Formula  System  Method  Remark  Result
chlorine-covered silicon (110) surface  reaction GeH4(g) + Cl* → H* + GeH3Cl(g) (exchange with a surface group; the two bonds swap partners) at a surface Si atom, 1.25 nm² supercell  transition-state theory on rev-vdW-DF2//r²SCAN+rVV10  not checked against measurements; includes the strain of a crowded layer  log10 of the rate of crossing the barrier in s⁻¹ (from the gas at 1 Torr, per free site, 400 °C) -13.6; log10 of the rate of crossing the barrier in s⁻¹ (from the gas at 1 Torr, per free site, 600 °C) -9.9; log10 of the rate of crossing the barrier in s⁻¹ (from the gas at 1 Torr, per free site, 800 °C) -7.5; log10 of the rate of crossing the barrier in s⁻¹ (from the gas at 1 Torr, per free site, 1000 °C) -5.8
amorphous SiO₂ (4.1 OH/nm²)  etch step (*O)SiF3 + H2O(g) → *OH + SiF3(OH)(g) (H2O breaking the last Si-O back bond; once the site has reacted with 1 HF), initial Si site coordination: 3 F at 1.56/1.57/1.57 Å + 1 O at 1.59 Å, A_cell = 1.45 nm²  transition-state theory on ωB97M-V//r²SCAN+rVV10 with a CCSD(T) cluster correction  r2SCAN+rVV10 missed its lab check on barriers; a higher saddle may lie on the way; one patch of a glass that a learned potential made; one site of one small amorphous model; the surface is metastable, as it has a lower form  log10 of the rate of crossing the barrier in s⁻¹ (from the gas at 1 Torr, per free site, 250 °C) -4.5; log10 of the rate of crossing the barrier in s⁻¹ (from the gas at 1 Torr, per free site, 600 °C) -1.9; log10 of the rate constant of crossing the barrier in s⁻¹ (from the adsorbed state, 25 °C) -9.9; log10 of the rate constant of crossing the barrier in s⁻¹ (from the adsorbed state, 250 °C) -0.5; log10 of the rate constant of crossing the barrier in s⁻¹ (from the adsorbed state, 600 °C) 4.5